[hybrid DFT (HSE06)] monoclinic ZrO2 (space group No. 14), O vacancy adjacent to C incorporated on the O sublattice, charge +1, spin 1/2, on the O site with 4 Zr at a mean 2.21 Å and the O site with 3 Zr at a mean 2.09 Å, about C1 symmetry (remark: this charge is never the stable one): combined contribution of all carbon atoms to the net spin magnetisation = 0.69 electrons, combined contribution of all oxygen atoms to the net spin magnetisation = 0.19 electrons, combined contribution of all zirconium atoms to the net spin magnetisation = 0.12 electrons
[r2SCAN+rVV10] restructured, fluorinated β-Ga2O3(010) surface bearing terminal and bridging fluorine, after uptake of 5.8 HF molecules per nm², 1.37 nm² cell (remark: a rebuilt layer, which a real surface needn't reach): mean Bader charge per added hydrogen atom bonded to 1 O = 0.67 e, mean length of the H-O bonds formed by added H with O coordination number 1 = 0.993 Å
[PBEsol on rescaled r2SCAN geometries] cubic Rh (space group No. 225), brittle cleavage along a (111) sheet of Al solutes occupying Rh lattice sites, 4.0 Al per nm² or 1 per 4 primitive cells of the plane, neutral cell, cut between atomic planes 2.19 Å apart (remark: not checked against measurements): change in rigid work of separation per Al atom relative to the pure crystal = -0.15 eV, σ_max of the rigid traction–separation curve (estimated at the r²SCAN peak position) = 36.4 GPa, relative change in maximum cleavage stress with respect to the pristine crystal, estimated at the separation where the r²SCAN traction peaks = -3.8 %
[a collision-limit estimate on ωB97M(2)//PBE0-D3(BJ)] the gas-phase reaction Sr(OtBu)2 → Sr(OtBu) + OtBu (remark: not checked against measurements): log10 k∞ (s⁻¹), upper bound, 200 °C = -24.3, log10 k∞ (s⁻¹), upper bound, 300 °C = -16.9, log10 k∞ (s⁻¹), upper bound, 400 °C = -11.7
[DFT (r2SCAN)] interstitial O in a stack of amorphous HfO2 and amorphous SiO2 between TiN(001) electrodes with 1.7 more O per nm², 10.5 Å from the electrode's outer plane at interface 1 (with the amorphous HfO2) and 1.7 Å from the boundary between the oxides, in the amorphous HfO2, 8.6×10¹³ per cm² (remark: one site in one model; the defect moves or rebonds away from this site): Bader charge transfer from defect to electrode, in electrons gained by the electrode = -0.95, Bader charge on O = -1.30 e, shortest bond distance from the O atom, to a neighboring Hf = 1.94 Å
[r2SCAN+rVV10] amorphous SiOₓ with x = 1.5 (modelled as Si44O66), reaction Si-Si + HF → Si-F + H-Si of one molecule with one Si-Si bond, at one 2.33 Å bond picked for a low transition state, with the attacked Si bonded to 2 O and 2 Si, and the leaving Si to 2 O and 2 Si at angles of 101°, 111° and 122° to the bond (remark: not checked against measurements; the glass is a bond-switching model): ΔE(free molecule + empty glass → pre-reaction complex) = -0.43 eV
[r2SCAN-D4//ωB97X-D3(BJ)] gas-phase reaction e + HfBr3 → HfBr2 + Br⁺ + 2e (remark: not checked against measurements): thermochemical reaction threshold ΔE(0 K) = 16.55 eV
[PBEsol on r2SCAN+rVV10 geometries] anatase-phase TiO2 with 2 Ti replaced by La and 2 O replaced by Cl in a cell of 8 formula units, lowest arrangement found, stress-free, space group P-1, the ideal anatase cell's axes a ≤ b (remark: not checked against measurements; the anatase cell is probably only metastable; the anatase cell is partly reconstructed): avg. O Born effective charge (BEC, aa component) = -2.69 e, avg. O Born effective charge (BEC, bb component) = -2.32 e, Born effective charge along c averaged over all O ions = -2.48 e, avg. Cl Born effective charge (BEC, aa component) = -1.06 e, avg. Cl Born effective charge (BEC, bb component) = -1.73 e, Born effective charge along c averaged over all Cl ions = -1.21 e
[hybrid DFT (HSE06)] monoclinic HfO2 (space group No. 14), Ag incorporated on the Hf sublattice, with the pure elements as reservoirs (remark: a hybrid suits this metal reservoir poorly; not checked against measurements): defect formation energy of the -3 charge state for EF at the valence band edge = 20.01 eV
[LAK] La-for-Ti substitution in a monoclinic ZrO2(010) stack with TiN(001) electrodes on both sides and 5.5 extra O per nm², in the electrode's outer plane at interface 1, at a site bonded to 5 N + 1 O, 9.2×10¹³ per cm² (remark: one site in one model; not checked against measurements): formation energy for an electron chemical potential equal to the electrode Fermi level, using double-hcp La and hcp Ti as elemental references = 1.36 eV
[r2SCAN+rVV10//rev-vdW-DF2] SiH3I in solid form, molecular crystal, space group P21/c, 4 formula units per primitive cell (remark: the same calculation in rev-vdW-DF2 missed its lab check on differences between like compounds; melting and decomposition are ignored): common logarithm of the equilibrium vapor pressure in Pa at -100 °C = 0.7, common logarithm of the equilibrium vapor pressure in Pa at -50 °C = 3.5, common logarithm of the equilibrium vapor pressure in Pa at 0 °C = 5.2, common logarithm of the equilibrium vapor pressure in Pa at 25 °C = 5.8, sublimation point at 1 Torr = 196 K
[HSE06 on r2SCAN geometries] amorphous InGaZnO4 quenched at 270 K/ps, O atom (bonded to 2 Ga and 2 Zn; 3.95 Å from the defect) at an O vacancy (charge 0; the missing O was bonded to 2 In, 1 Ga and 1 Zn; nearest metals Zn at 1.8 Å, In at 1.9 Å, In at 2.7 Å, Ga at 3.3 Å and Ga at 3.5 Å) (remark: such values missed their lab check; a learned potential made the glass; includes a lasting rearrangement of the glass; the sign means little, as η is near 1): oxygen-17 quadrupolar coupling C_Q = 2.88 MHz
[r2SCAN+rVV10] rutile TiO2 with 1 Al_Ti and 1 H_i per 8-f.u. cell, lowest arrangement found, (110) film at -2% biaxial strain, space group P1, the ideal rutile cell's axes a ≤ b (remark: not checked against measurements; undoped rutile TiO2 comes out much too soft; includes local shifts around the defects): mean Ti polar displacement along the a axis = 0.051 Å, mean polar displacement Δ_Ti along b = 0.039 Å, mean polar off-centring of titanium along the c axis = 0.044 Å
[transition-state theory on rev-vdW-DF2//r2SCAN+rVV10] clean Mo(110) surface, reaction [C4H9O3P]H* + Hf(NMe2)4 → [C4H9O3P]Hf(NMe2)3* + HNMe2 (Hf(NMe2)4 = tetrakis(dimethylamido)hafnium) at a full inhibitor layer of butylphosphonic acid (bound by BuPO3H2 → PC4H10O3* + ½ H2; 5.9 per nm²), 1.54 nm² cell, gas at 10 Pa (remark: not checked against measurements; from a constrained structure, not a true saddle; with estimated vibrations): Arrhenius activation energy for reaction from the adsorbed state (250 °C) = 5.60 eV, decadic logarithm of the rate coefficient in s⁻¹ for reaction out of the adsorbed state at 250 °C = -44.9, log10 of the reactive uptake coefficient at 250 °C = -60.4
[scalar-relativistic MP2] free pair of neutral niobium and osmium atoms, lowest electronic state found, relative to the separate atoms (remark: not checked against measurements; lacks spin-orbit coupling, which matters here; less sure, as one determinant describes the pair poorly; far from CCSD(T), as second order isn't enough): interaction energy at a separation of 1.8 Å = -7.732 eV
[ωB97X-D3(BJ)] the reactant complex of the gas-phase abstraction Si(CH3)3(N(CH3)2) + OH → Si(CH2)(CH3)2(N(CH3)2) + H2O, doublet: C-H internuclear distance for the bond broken in going from reactants to products = 1.10 Å, MBO(C–H) for the bond broken during the reaction = 0.92, d(O–H) for the bond formed by the reaction = 2.60 Å, Mayer bond order of the O–H bond formed in the reaction = 0.00
[CCSD(T)//ωB97X-D3(BJ)] the gas-phase dissociative ionization e⁻ + GaH3(py) → GaH3 + pyridine⁺ + 2 e⁻, py: pyridine (remark: not checked against measurements): thermochemical reaction threshold ΔE(0 K) = 10.18 eV
[r2SCAN with semicore states] non-crystalline In-Zn oxide of metal composition In:Zn = 1:3, O atom (bonded to 2 In and 2 Zn at 2.02 to 2.30 Å), defect-free, quenched sample 4 (remark: such values missed their lab check; a learned potential made the glass): oxygen-17 quadrupolar coupling C_Q = 2.12 MHz
[TASK on r2SCAN geometries] β-Ga2O3 (space group C2/m) doped with 9.5×10²⁰ cm⁻³ Cl substituting for 1.67% of the O, periodic array of neutral dopants, site beside 3 Ga (1 of them tetrahedral), at the undoped r2SCAN lattice, no spin-orbit coupling (remark: not checked against measurements): doping-induced valence band edge shift (aligned at the host cores) = -0.003 eV, valence-band-edge spectral weight after doping = 96 %, Cl contribution to the valence band maximum = 1.4 %, CBM shift upon doping, with host-core alignment = -0.033 eV, unfolded spectral weight of the conduction band minimum = 98 %, CBM weight on Cl = 0.7 %
[transition-state theory on optB88-vdW//r2SCAN+rVV10] amorphous SiO2 with 4.1 OH per nm², reaction O-H* + Ir(acac)3 → O-Ir(acac)2* + Hacac (Ir(acac)3 = tris(acetylacetonato)iridium) at a full inhibitor layer of (dimethylamino)trimethylsilane (bound by SiMe3(NMe2) + H* → SiC3H9* + C2H7N; 2.8 per nm²), less one molecule per cell,, 1.45 nm² cell, gas at 10 Pa (remark: not checked against measurements; from a constrained structure, not a true saddle; one patch of a glass that a learned potential made; the slab has a lower form; the top may be a constrained point on the way into the layer; with estimated vibrations): Arrhenius activation energy for reaction from the adsorbed state (250 °C) = 1.99 eV, decadic logarithm of the rate coefficient in s⁻¹ for reaction out of the adsorbed state at 250 °C = -8.6, base-10 logarithm of the reverse rate coefficient in s⁻¹ at 250 °C = 5.0, log10 of the reactive uptake coefficient at 250 °C = -17.6
[RPBE//rev-vdW-DF2] the reaction SiClCH3* → SiCH3* + Cl* on Co(0001): activation energy (Ea) relative to the adsorbed reactant state = 0.12 eV
[LAK on r2SCAN geometries] a-InGaZnO (In:Ga:Zn = 2:1:1), O atom (bonded to 2 Ga and 1 Zn at 1.84 to 2.02 Å), defect-free, quenched sample 4 (remark: such values missed their lab check; a learned potential made the glass): oxygen-17 quadrupolar coupling C_Q = 4.89 MHz
[RPBE] P at the Σ5 (001) twist grain boundary in fcc Ir, one solute atom per 0.74 nm² (remark: the same calculation in r2SCAN missed its lab check): energy change on moving the solute from a substitutional site in bulk Ir to the most stable segregation site = -1.45 eV
[HISS] oxygen vacancy with incorporated hydrogen near the interface between amorphous Al2O3 and the amorphous InGaZnO4 beneath it, 5.1 Å into the amorphous Al2O3 from interface 1 (remark: one site in one model; the passivant doesn't stay bonded at the defect; the same calculation in HSE06 missed its lab check): thermodynamic charge-state transition energy (+3/+1) measured from the valence band top of amorphous InGaZnO4 = 3.25 eV